First-principles data

| formula | symmetry | case | functional | remark | result |
|---|---|---|---|---|---|
| Ge3Si3N8 | Pm, No. 6 | - | PET-MAD-S 1.6 (machine-learned potential) | - | mean atomic volume 11.3 Å³ per atom |
| Ir2NiSi6 | P-3m1, No. 164 | - | PET-OMat-S (machine-learned potential) | - | ΔEf -0.44 eV/atom |
| Ru2CTe | Pmn21, No. 31 | +1.6% biaxial strain in the (001) plane | PBE | - | unit-cell edge length a 3.093 Å; unit-cell edge length b 7.595 Å; cell parameter along the c axis 5.379 Å; mass density 8.983 g/cm^3; average nearest-neighbor distance 2.159 Å; shortest Te–X distance (X in the first shell) 2.660 Å |
| SiGa | I-4m2, No. 119 | on the lattice of SiSn | PBEsol | - | DOS near EF (about ±0.2 eV) 0.538 states/eV per atom; mean magnitude of the group velocity on the Fermi surface 9.775 10⁵ m/s |
| K3InCl6 | Fm-3m | at 3 GPa | r2SCAN | - | calculated minimum direct energy gap 4.847 eV |
| Li8VO6 | R-3 | - | SCAN | - | net magnetic moment μ 0.07 μB per atom |
| B3N2P | Imm2, No. 44 | +1.6% uniaxial strain along [100] | r2SCAN | - | calculated band-gap energy 1.21 eV |
| cubic sodium selenoantimonate | - | +2.4% biaxial strain in the (001) plane, other dimensions held | PBE | - | average nearest-neighbor distance 2.758 Å; shortest Sb–X distance (X in the first shell) 2.523 Å; longest center-to-vertex distance in the Sb coordination polyhedron 2.523 Å |
| W3MoSe4Te4 | P3m1, No. 156 | - | PW91 | - | calculated band-gap energy 0.27 eV |
| ScInSe3 | - | atomically thin sheet | PBE | without LO-TO splitting | maximum zone-center phonon frequency (no LO-TO splitting) 268 cm-1 |
| GaAlN2 | Pmn21, No. 31 | +1.6% biaxial strain in the (001) plane, other dimensions held | LDA | - | electron effective mass 0.24 m_e |
| TaWMo2 | P2/m, No. 10 | - | r2SCAN | - | DOS near EF (about ±0.2 eV) 0.381 states/eV per atom; mean magnitude of the group velocity on the Fermi surface 7.699 10⁵ m/s |